DFT results

When SnP in P-3m1, #164 is calculated with r2SCAN+D3(BJ) (remark: doubtful: it includes the strain energy of another functional's geometry), the relative energy vs. the I4mm polymorph is 43.88 meV per atom.